Calculated properties

Formula	Case	Method	Remark	Cu 2p3/2 binding energy (referenced to the Fermi level, calibrated to one measured line) [eV]	Cu 2p3/2 chemical shift referenced to the substrate's own Cu 2p3/2 line [eV]	Initial-state Cu 2p3/2 chemical shift referenced to the substrate signal [eV]	Final-state contribution to the Cu 2p3/2 core-level shift relative to the substrate peak [eV]
clean Cu(111) surface	surface Cu atom (bonded to 9 Cu, and to Cl of the adsorbate; 0.1 Å above the adsorbate-free surface's top heavy atom; one of 3 alike) beside the adsorbed product of the step MoO2Cl2 → MoO2Cl* + Cl*, surface coverage 1.14 nm⁻²	r²SCAN ΔSCF on r²SCAN+rVV10 geometries	its lab check passed, but had no case like this; the product may have lower forms	932.57	-0.23	-0.34	0.11